Within DFT-HSE06, wurtzite Al$_{0.75}$Sc$_{0.25}$N doped with Zn on 6.25% of cation sites and charge-compensated by vacancies on 2.08% of the N sites (zero stress, one Al$_{33}$Sc$_{12}$Zn$_{3}$N$_{47}$ special quasirandom structure (SQS), single-domain) (remark: the same calculation in r2SCAN+rVV10 missed its lab check) is found to have a piezoelectric coefficient d$_{33}$ of 13.6 pm/V, a piezoelectric coefficient d$_{31}$ of -5.1 pm/V, a piezoelectric coefficient d$_{15}$ of -3.1 pm/V and a thin-film piezoelectric coefficient d33,f along c, substrate-clamped of 8.51 pm/V.
Within DFT (LDA), wurtzite GaN doped with Mg on 12.5% of cation sites and charge-compensated by vacancies on 4.17% of the N sites (zero stress, one Ga$_{42}$Mg$_{6}$N$_{46}$ special quasirandom structure (SQS), single-domain) (remark: the same calculation in r2SCAN+rVV10 missed its lab check; the gap is narrow, which makes responses unsure) is found to have a piezoelectric coefficient d$_{33}$ of 4.6 pm/V, a piezoelectric coefficient d$_{31}$ of -2.2 pm/V, a piezoelectric coefficient d$_{15}$ of -4.7 pm/V and a thin-film piezoelectric coefficient d33,f along c, substrate-clamped of 3.25 pm/V.